Calculated properties

Compound, Functional, E_C − E_F at the n-type doping limit [eV], E_F − E_V at the p-type doping limit [eV]
layered LiNbO2, "the study of doping limits (r2SCAN, against HSE06's band edges)", 0.44, -0.91